DFT results

With r2SCAN+rVV10, we obtain for a surface Ge atom (bonded to 3 Ge, and to Cl of the adsorbate; 1.7 Å below the adsorbate-free surface's top heavy atom) beside reacted ZrCl4 (split into Cl3HOZr (with OH from the slab, on O) and Cl (on Ge)) on Ge(100)-(2×1), with one OH and one H on each dimer, and every OH on the same side of the row (coverage 0.78 per nm²) (remark: other products may be lower) a smallest bond length d(Ge–Ge) of 2.44 Å, a longest Ge–Ge bond of 2.50 Å and a r(Ge_surf–Cl_ads) of 2.21 Å.